gaseous TiCpH⁺ (cation of: (cyclopentadienyl)hydridotitanium) was studied in ωB97M-V//ωB97X-D3(BJ), where its ground state multiplicity M equals 2.
Within ωB97M-V//ωB97X-D3(BJ), gaseous IrBr(CO)3 (name: bromotricarbonyliridium) is found to have a ground state multiplicity M of 1.
gaseous Pt(OH)⁻ (anion of: hydroxoplatinum) was studied in ωB97M-V//ωB97X-D3(BJ), where its ground state multiplicity M equals 1.
gaseous CuHF⁺ (rearranged, cation of: fluorohydridocopper) was studied in ωB97M-V//ωB97X-D3(BJ), where its ground state multiplicity M equals 1.
gaseous CoCp(NH3)⁺ (cation of: ammine(cyclopentadienyl)cobalt) was studied in ωB97M-V//ωB97X-D3(BJ), where its ground state multiplicity M equals 4.
gaseous ZrI2 was studied in ωB97M-V//PBE0-D3(BJ) (remark: a ground state's spin is unsure), where its electronic ground-state spin multiplicity equals 3.
Within ωB97M-V//ωB97X-D3(BJ), gaseous Mn(allyl)2 (name: bis(allyl)manganese) (remark: a ground state's spin is unsure) is found to have a ground state multiplicity M of 4.
Within ωB97M-V//ωB97X-D3(BJ), gaseous In(NMe3)⁻ (anion of: (trimethylamine)indium) (remark: more diffuse functions might bind the anion more; the ion is at best metastable) is found to have a ground state multiplicity M of 3.
gaseous Re(OH)2 (name: dihydroxorhenium) was studied in ωB97M-V//ωB97X-D3(BJ) (remark: a ground state's spin is unsure), where its ground state multiplicity M equals 4.
Within ωB97M-V//PBE0-D3(BJ), gaseous Cu(hfac)2(C2H4) (hfac: hexafluoroacetylacetonato) is found to have an electronic ground-state spin multiplicity of 2.
Within ωB97M-V//ωB97X-D3(BJ), gaseous PH(SiH3)⁺ (rearranged, cation of: hydrido(silyl)phosphorus) is found to have a ground state multiplicity M of 1.
gaseous RuF(CO)2⁻ (anion of: dicarbonylfluororuthenium) was studied in ωB97M-V//ωB97X-D3(BJ), where its ground state multiplicity M equals 1.
Within ωB97M-V//ωB97X-D3(BJ), gaseous SOBr⁺ (cation of: bromooxosulfur) is found to have a ground state multiplicity M of 1.
Within ωB97M-V//PBE0-D3(BJ), gaseous PtO is found to have an electronic ground-state spin multiplicity of 3.
Within ωB97M-V//ωB97X-D3(BJ), gaseous CoCl(OH)⁻ (anion of: chloro(hydroxo)cobalt) is found to have a ground state multiplicity M of 3.
gaseous WCl5(AsH3)⁺ (cation of: (arsine)pentachlorotungsten) was studied in ωB97M-V//ωB97X-D3(BJ), where its ground state multiplicity M equals 1.
gaseous Mo(NtBu)2Br⁺ (cation of: bromobis(tert-butylimido)molybdenum) was studied in ωB97M-V//ωB97X-D3(BJ), where its ground state multiplicity M equals 1.
Within ωB97M-V//ωB97X-D3(BJ), gaseous WBr3⁻ (anion of: tungsten tribromide) is found to have a ground state multiplicity M of 5.
gaseous Ru(CO)2(NH3)⁺ (cation of: amminedicarbonylruthenium) was studied in ωB97M-V//ωB97X-D3(BJ), where its ground state multiplicity M equals 2.
Within ωB97M-V//PBE0-D3(BJ), gaseous PbEt2 is found to have an electronic ground-state spin multiplicity of 1.
Within ωB97M-V//ωB97X-D3(BJ), gaseous Mo(PhEt)⁻ (anion of: (ethylbenzene)molybdenum) is found to have a ground state multiplicity M of 2.
Within ωB97M-V//ωB97X-D3(BJ), gaseous Ru(C4H6) (name: (butadiene)ruthenium) is found to have a ground state multiplicity M of 1.
gaseous Rh(CO)(PMe3)⁺ (cation of: carbonyl(trimethylphosphine)rhodium) was studied in ωB97M-V//ωB97X-D3(BJ), where its ground state multiplicity M equals 1.
gaseous CoH(CO)2⁺ (cation of: dicarbonylhydridocobalt) was studied in ωB97M-V//ωB97X-D3(BJ), where its ground state multiplicity M equals 2.
Within ωB97M-V//ωB97X-D3(BJ), gaseous MoBr5⁺ (cation of: molybdenum pentabromide) (remark: a ground state's spin is unsure) is found to have a ground state multiplicity M of 1.
Within ωB97M-V//ωB97X-D3(BJ), gaseous SiBr(NMe2)2⁺ (cation of: bromobis(dimethylamido)silicon) is found to have a ground state multiplicity M of 1.
gaseous Rh(OH)⁺ (cation of: hydroxorhodium) was studied in ωB97M-V//ωB97X-D3(BJ) (remark: a ground state's spin is unsure), where its ground state multiplicity M equals 4.
gaseous HfCp2H⁺ (cation of: bis(cyclopentadienyl)hydridohafnium) was studied in ωB97M-V//ωB97X-D3(BJ), where its ground state multiplicity M equals 1.
gaseous CoH⁺ (cation of: cobalt monohydride) was studied in ωB97M-V//ωB97X-D3(BJ), where its ground state multiplicity M equals 4.
gaseous CrI3⁺ (rearranged, cation of: chromium triiodide) was studied in ωB97M-V//ωB97X-D3(BJ), where its ground state multiplicity M equals 5.
gaseous Ru(PH3) (name: (phosphine)ruthenium) was studied in ωB97M-V//ωB97X-D3(BJ) (remark: a species has a lower, rearranged form), where its ground state multiplicity M equals 3.
Within ωB97M-V//PBE0-D3(BJ), gaseous MnCp(CO)2(NH3) is found to have an electronic ground-state spin multiplicity of 1.